Formula	System	Method	Remark	Result
attack of aqueous HCl that severs the Zn–O bond of Zn(OH)(H2O)2–OGa(OH)2(H2O) (a molecular model of indium, gallium, zinc or tin oxides such as IGZO or ITO)	3 additional explicit water molecules, 1 M preassociated etchant, incoming ligand binds to the metal first	LC-ωPBE-D3(BJ)/SMD//B3LYP-D4	this method missed its lab check; the change with temperature is unreliable; the metal has fewer neighbors than in many solids, so may react far more easily than its film; the metal may hold too few waters; ωB97M-V's barriers on metals are below measured ones; forms with a further bridge, which can be much lower, were left out	lg(k/s⁻¹) per bond from Eyring theory at 80 °C and c(preassociated etchant) = 1 mol/L 8.7
Si–O bond cleavage in SiH3–OSiH3 (HSQ cluster model) by H3PO4 in aqueous solution	with 3 extra water molecules treated explicitly, 1 mol L⁻¹ etchant, direct pathway involving no adduct	ωB97M-V/C-PCM//B3LYP-D4	this method missed its lab check; the change with temperature is unreliable; a lower path may exist	log10 of the Eyring rate constant per bond (s⁻¹) at 80 °C and 1 M etchant 1.2; log10 of the Eyring rate constant per bond (s⁻¹) at 160 °C and 1 M etchant 1.6
HF2⁻-induced splitting of the Si–N bond of the water-solvated silicon nitride cluster Si(OH)3-N(SiH3)2	3 extra explicit H2O, [etchant] = 1 M, associative pathway	r2SCAN-D4/SMD//B3LYP-D4	this method missed its lab check; the change with temperature is unreliable; ωB97M-V's Si-N barriers are far below those from measured etch rates	log10 of the Eyring rate constant per bond (s⁻¹) at 80 °C and 1 M etchant 3.6
the aqueous cleavage of the Ti-O bond of Ti(OH)2F-OTi(OH)3 (a cluster model of TiO2) by HCl	3 further explicit waters, etchant at 1 mol/L, its parts already together, a path on which the metal first binds the new group	ωB97M-V/C-PCM//B3LYP-D4	this method missed its lab check; the change with temperature is unreliable; the metal has fewer neighbors than in many solids, so may react far more easily than its film; the metal may hold too few waters; ωB97M-V's barriers on metals are below measured ones; forms with a further bridge, which can be much lower, were left out	lg(k/s⁻¹) per bond from Eyring theory at 80 °C and c(preassociated etchant) = 1 mol/L 7.0
wet chemical oxidation of the Si-Sn bond in SiGeSn (cluster model Si(OH)3-SnH3) by HO2⁻ in water	3 extra explicit H2O, [etchant] = 1 M, multistep oxidation pathway	LC-ωPBE-D3(BJ)/SMD//B3LYP-D4	this method missed its lab check; the change with temperature is unreliable	log10 of the Eyring rate constant per bond (s⁻¹) at 80 °C and 1 M etchant 6.3
aqueous cleavage of the Si-O bond of C8H24O4Si4 (SMILES C[Si]1(C)O[Si](C)(C)O[Si:1](C)(C)[O:2][Si](C)(C)O1, between its mapped atoms) by OH⁻	3 extra explicit H2O, [etchant] = 1 M, associative pathway	PBE0-D3(BJ)/SMD//B3LYP-D4	this method missed its lab check; the change with temperature is unreliable	log10 of the Eyring rate constant per bond (s⁻¹) at 80 °C and 1 M etchant -2.9
the aqueous cleavage of the Ge-O bond of Ge(GeH3)3-OH (a cluster model of germanium) by HF2⁻	3 further explicit waters, etchant at 1 mol/L, associative path	PBE0-D3(BJ)/SMD//B3LYP-D4	this method missed its lab check; the change with temperature is unreliable	log10 of the Eyring rate constant per bond (s⁻¹) at 80 °C and 1 M etchant 2.7
W-O bond breaking by OH⁻(aq) in WO3 modeled as a WO2(OH)-OWO2OH cluster	extra explicit H2O: 2, etchant: 1 mol/L, reaction type: hydrolysis	r2SCAN-D4/SMD//B3LYP-D4	this method missed its lab check; the change with temperature is unreliable; the metal has fewer neighbors than in many solids, so may react far more easily than its film; the metal may hold too few waters; ωB97M-V's barriers on metals are below measured ones; forms with a further bridge, which can be much lower, were left out	log10 of the Eyring rate constant per bond (s⁻¹) at 80 °C and 1 M etchant 10.1
Hf–O bond cleavage in the hafnium silicate cluster model Hf(OH)3–OSi(OH)3 by HF with H3O⁺ in aqueous solution	3 additional explicit water molecules, 1 M preassociated etchant, incoming ligand binds to the metal first	LC-ωPBE-D3(BJ)/SMD//B3LYP-D4	this method missed its lab check; the change with temperature is unreliable; the metal has fewer neighbors than in many solids, so may react far more easily than its film; the metal may hold too few waters; ωB97M-V's barriers on metals are below measured ones; forms with a further bridge, which can be much lower, were left out	lg(k/s⁻¹) per bond from Eyring theory at 80 °C and c(preassociated etchant) = 1 mol/L 2.8
Hf-O bond breaking by acid hydrolysis (H3O⁺, aqueous) in the Hf(OH)3-OHf(OH)3 cluster model of HfO2	1 further explicit water, etchant at 1 mol/L, hydrolysis	r2SCAN-D4/SMD//B3LYP-D4	this method missed its lab check; the change with temperature is unreliable; the metal has fewer neighbors than in many solids, so may react far more easily than its film; the metal may hold too few waters; with so few waters the separated reactants lie too high, so the etchant seems too reactive; ωB97M-V's barriers on metals are below measured ones; forms with a further bridge, which can be much lower, were left out	log10 of the Eyring rate constant per bond (s⁻¹) at 80 °C and 1 M etchant 4.4; log10 of the Eyring rate constant per bond (s⁻¹) at 160 °C and 1 M etchant 5.8
Si-Si scission by F⁻(aq) (Si model cluster: SiH2(SiH3)-SiH3)	3 extra explicit H2O, [etchant] = 1 M, associative pathway	PBE0-D3(BJ)/SMD//B3LYP-D4	this method missed its lab check; the change with temperature is unreliable; rough, as its top isn't a saddle	log10 of the Eyring rate constant per bond (s⁻¹) at 80 °C and 1 M etchant -4.5
Si-O bond breaking by aqueous F⁻/NH4⁺ etchant in the Si(CH3)(OH)2-OSiH3 cluster model of low-k carbon-doped oxide	3 additional explicit water molecules, 1 M preassociated etchant, associative pathway	ωB97M-V/C-PCM//B3LYP-D4	this method missed its lab check; the change with temperature is unreliable	lg(k/s⁻¹) per bond from Eyring theory at 80 °C and c(preassociated etchant) = 1 mol/L 1.5
the aqueous cleavage of the In-N bond of In(OH)2(H2O)-NH2 (a cluster model of InN) by HF	3 further explicit waters, etchant at 1 mol/L, a path on which the metal first binds the new group	PBE0-D3(BJ)/SMD//B3LYP-D4	this method missed its lab check; the change with temperature is unreliable; the metal has fewer neighbors than in many solids, so may react far more easily than its film; the metal may hold too few waters; ωB97M-V's barriers on metals are below measured ones	log10 of the Eyring rate constant per bond (s⁻¹) at 80 °C and 1 M etchant 5.8
aqueous cleavage of the B-O bond of [BF3-OH]⁻ by HF with H3O⁺	explicit solvation by 3 extra waters, 1 molar etchant in preassociated form, direct channel, not via an adduct	r2SCAN-D4/SMD//B3LYP-D4	this method missed its lab check; the change with temperature is unreliable	lg(k/s⁻¹) per bond from Eyring theory at 80 °C and c(preassociated etchant) = 1 mol/L 0.3
the aqueous cleavage of the Sn-O bond of Sn(OH)3-OSn(OH)3 (a cluster model of SnO2) by acetic acid	3 further explicit waters, etchant at 1 mol/L, a path on which the metal first binds the new group	r2SCAN-D4/SMD//B3LYP-D4	this method missed its lab check; the change with temperature is unreliable; the metal has fewer neighbors than in many solids, so may react far more easily than its film; the metal may hold too few waters; ωB97M-V's barriers on metals are below measured ones; forms with a further bridge, which can be much lower, were left out	log10 of the Eyring rate constant per bond (s⁻¹) at 80 °C and 1 M etchant 6.1
H2SO4-aided reaction of Si(NH2)3-N(SiH3)2 (SiN cluster model) with liquid water to break the Si-N bond	3 additional explicit water molecules, 1 M preassociated etchant, associative pathway	LC-ωPBE-D3(BJ)/SMD//B3LYP-D4	this method missed its lab check; the change with temperature is unreliable; probably overstates the barrier, as another protonated group would leave first; ωB97M-V's Si-N barriers are far below those from measured etch rates	lg(k/s⁻¹) per bond from Eyring theory at 80 °C and c(preassociated etchant) = 1 mol/L -0.9; lg(k/s⁻¹) per bond from Eyring theory at 160 °C and c(preassociated etchant) = 1 mol/L 1.6